Computed values

With PET-MAD-S 1.6 (machine-learned potential), we obtain for ScTaRuIn in P4mm a second-order elastic constant C44 of 49.28 GPa, a Poisson's ratio (Voigt–Reuss–Hill average) of 0.280, a polycrystalline longitudinal elastic wave velocity v_l of 4.285 km/s, a v_t (polycrystal) of 2.370 km/s and a Debye temperature derived from elastic moduli of 295.8 K.
With PET-OMAD-S (machine-learned potential), we obtain for ZnRhSi2 in P4/nmm a second-order elastic constant C44 of 24.67 GPa, a Poisson's ratio (Voigt–Reuss–Hill average) of 0.425, a polycrystalline longitudinal elastic wave velocity v_l of 5.090 km/s, a v_t (polycrystal) of 1.837 km/s and a Debye temperature derived from elastic moduli of 256.0 K.
Calculations on AgCd2InSe4 in I-42m with GGA-PBEsol yield a second-order elastic constant C44 of 21.32 GPa, a Poisson's ratio (Voigt–Reuss–Hill average) of 0.372, a polycrystalline longitudinal elastic wave velocity v_l of 3.571 km/s, a v_t (polycrystal) of 1.612 km/s and a Debye temperature derived from elastic moduli of 178.7 K.
With PET-OMat-S (machine-learned potential), we obtain for Ti5Ir3Ga2 in P3m1 a second-order elastic constant C44 of 58.71 GPa, a Poisson's ratio (Voigt–Reuss–Hill average) of 0.313, a polycrystalline longitudinal elastic wave velocity v_l of 4.744 km/s, a v_t (polycrystal) of 2.477 km/s and a Debye temperature derived from elastic moduli of 328.7 K.
With EAM (force field), we obtain for MoPt4 in I4/mmm a second-order elastic constant C44 of 69.46 GPa, a Poisson's ratio (Voigt–Reuss–Hill average) of 0.398, a polycrystalline longitudinal elastic wave velocity v_l of 3.970 km/s, a v_t (polycrystal) of 1.635 km/s and a Debye temperature derived from elastic moduli of 222.3 K.
With SevenNet-0 (machine-learned potential), we obtain for HfFeSb in P6_3mc a second-order elastic constant C44 of 39.82 GPa, a Poisson's ratio (Voigt–Reuss–Hill average) of 0.379, a polycrystalline longitudinal elastic wave velocity v_l of 4.021 km/s, a v_t (polycrystal) of 1.774 km/s and a Debye temperature derived from elastic moduli of 226.8 K.
With MACE-MPA-0 (machine-learned potential), we obtain for Ca2Cd4Zn3Ga in P-4m2 a second-order elastic constant C44 of 5.12 GPa, a Poisson's ratio (Voigt–Reuss–Hill average) of 0.416, a polycrystalline longitudinal elastic wave velocity v_l of 2.966 km/s, a v_t (polycrystal) of 1.126 km/s and a Debye temperature derived from elastic moduli of 133.9 K.
With GGA-PBEsol, we obtain for AgCo2AlTe4 in I-42m (remark: not the ground state; doubtful: the cell is unstable against strain in DFT) a second-order elastic constant C44 of 10.57 GPa and a Poisson's ratio (Voigt–Reuss–Hill average) of 0.436.